Calculated properties

r2SCAN+rVV10 run on Bi2Sb2Se3Te3 in Pm finished: N(E) within ~0.2 eV of E_F = 0.146 states/eV per atom
vdW-DF run on SrSnSe2 in Cm, no. 8 finished: cell volume per atom = 31.8 Å³/atom
r²SCAN run on PtCoNi2Si8 in R-3m, no. 166, at 6 GPa finished: lattice parameter a = 3.800 Å, c lattice constant = 37.83 Å, density = 6.279 g/cc, mean nearest-neighbour (NN) spacing = 2.280 Å, ⟨d_NN⟩ (Pt site, 8-fold coordination) = 2.436 Å
r2SCAN+SOC run on Sc5Ag4Zn in P4/mmm, -3% uniaxial strain along [110] finished: calculated energy gap = 0.00 eV
MS-B86bl run on Hf3CoNi2Si3 in P3m1 (remark: doubtful) finished: N(E) within ~0.2 eV of E_F = 0.565 states/eV per atom
GGA-PBEsol run on Ti2Mo2Ru in I4/mmm, no. 139, +2.4% [100] uniaxial strain, lateral dimensions fixed finished: calculated energy gap = 0.00 eV
r2SCAN+rVV10 run on CoGeF4 in C2/c, no. 15, at 3 GPa finished: highest spin magnetic moment among all atomic sites = 2.661 μ_B
mBJ run on alpha-cristobalite germanium dioxide in P4_12_12, no. 92 finished: calculated E_g^dir = 6.343 eV; vs experimental value: GeO2 (rutile, P42/mnm): optical gap 5.35 eV (direct-allowed transition)